First-principles data

With r2SCAN, we obtain for an O atom (neighbours Ga at 1.84 Å (which has 3 O), Zn at 1.88 Å (4 O), In at 2.15 Å (6 O), In at 2.61 Å (7 O); 2.95 Å from the defect) at an O vacancy (charge +1; the missing O was bonded to 1 In, 2 Ga and 1 Zn; nearest metals Ga at 1.8 Å, Ga at 1.9 Å, In at 2.7 Å, Zn at 2.9 Å and Zn at 3.7 Å) in low-density a-InGaZnO4 model with ρ = 5.24 g·cm⁻³ (remark: a learned potential made the glass; this form is never the stable one in HSE06) a s-projected atomic spin population (PAW sphere) of 0.005 electrons and a p component of the local spin magnetization in the PAW sphere of 0.056 electrons.